Calculated properties

Q: What does r²SCAN give for BaTeSe2 in P4mm (-1% biaxial strain in the (001) plane)?
A: The ε_⊥ (normal to the (001) plane) is 0.367 %.